compound, space group, system, functional, remark, binding energy (positive for attraction) [eV]
cubic Mo, Im-3m, "Mg_Mo-C_i pair, cell with 108 lattice sites, defect–defect distance 1.97 Å, 4 bridging host atoms, C 5-fold coordinated to Mo", r2SCAN, "not checked against measurements; the interaction reaches far, so further shells and periodic images may matter", 0.277
hexagonal Ru, P6_3/mmc, "complex of two silicon atoms replacing two ruthenium atoms, 2.84 Å pair in a 96-site cell, parent sites 2.65 Å apart, 4 host atoms common to both first shells", r2SCAN, "this method missed its lab check on indium's pairs in Cu and Ag; the interaction reaches far, so further shells and periodic images may matter; may not be converged with the k-mesh", -0.008